[WO(C3H4O3)(OH)2(H2O)] in water, distorted octahedral, singlet, ligand bound by 1 alcohol O and 1 carboxyl O; ligand, in any protonation state: L-lactate by B3LYP-D4/C-PCM with no outer waters → bond length from W to the ligand's alcohol O 1.914 Å, W–O_carboxyl bond distance 2.060 Å, bond length R(W–O_oxo) 1.715 Å, W–O distance to the hydroxido ligand 1.900 Å, tungsten–water bond length 2.381 Å